Zr4Mo3Tc5 (P-6m2) was studied in r2SCAN meta-GGA, where its ΔEf equals -0.26 eV atom⁻¹.
AcSbO3 (R3c) was studied in r2SCAN meta-GGA, where its ΔEf equals -2.52 eV atom⁻¹.